[rev-vdW-DF2] V4SeS7 (space group R3m) (remark: doubtful: it includes the strain energy of another functional's geometry): formation energy referenced to the R3̄m phases of VSe₂ and VS₂ = 5.250 meV atom⁻¹